Computed values

Task: estimate the LDA result for alpha-AgAlO2 (+1% biaxial strain in the (0001) plane).
Answer: E_strain 2.204 meV per atom and mean in-plane stress σ_∥ (positive = tensile) 3.764 GPa

Task: estimate the PBEsol result for Cs2BiOF5 [#107].
Answer: ΔE_f -2.19 eV/atom

Task: estimate the M08-HX result for NaMgAs [#216].
Answer: calculated E_gap 3.77 eV

Q: What does optB88-vdW give for YTlSe2 [#194]?
A: The m_h* (harmonic average over directions) is 0.282 m0.

Q: What does r2SCAN+D3(BJ) give for tetragonal YOF?
A: The ε(0) is 13.1.

Task: estimate the r²SCAN result for Ti2Pt2GeSi [#160].
Answer: a 4.175 angstrom, c-axis lattice parameter 20.48 angstrom, ρ 9.452 g/cm3 and average nearest-neighbour interatomic distance 2.536 angstrom

Q: What does r²SCAN give for NiCuIn [F-43m] (on the lattice of NiAuIn)?
A: The DOS within ~0.2 eV of E_F is 0.535 states/eV per atom, the average band velocity magnitude at E_F is 6.965 10⁵ m/s, the maximum site-projected spin moment is 0.000 μB, the Drude plasma energy ħω_p averaged over directions is 6.515 eV and the mean ρ_0 × λ over crystal directions is 8.777 10⁻¹⁶ Ω m².

Q: What does PBEsol give for RbLaIn2Cl6 [R3] (+1.6% biaxial strain in the (10-10) plane, other dimensions held)?
A: The E_strain is 1.429 meV per atom and the mean in-plane stress σ_∥ (positive = tensile) is 0.387 GPa.

Task: estimate the AK13 result for Ba4Hf3TiO12 [#38].
Answer: m_e* 2.19 m0

Task: estimate the HSE06 result for PtRh3 [#25] (on the lattice of PtAu3).
Answer: DOS within ~0.2 eV of E_F 1.040 states/eV per atom and average band velocity magnitude at E_F 5.728 10⁵ m/s

Task: estimate the r²SCAN result for Sc2TaTi3Fe6 [#107].
Answer: average volume per atom 13.6 Å³/atom

Q: What does MACE-MPA-0+D3(BJ) (machine-learned potential) give for Al3VO4Cl4 [Fmm2]?
A: The bulk modulus B_0 is 32 GPa.